DFT results

tetragonal magnesium cadmium sulfide MgCdS2 [P-4m2] by DFT-PBEsol => max. Γ phonon freq. (computed cell) 341.0 cm⁻¹, energy relative to the composition-weighted average of MgS and CdS in their F-43m forms -0.184 meV atom⁻¹
tetragonal Cs2Li4BrCl5 [I-42m] by DFT-r2SCAN => max. Γ phonon freq. (computed cell) 395.5 cm⁻¹, energy relative to the composition-weighted average of CsLi2Br3 and CsLi2Cl3 in their P-4m2 forms 7.558 meV atom⁻¹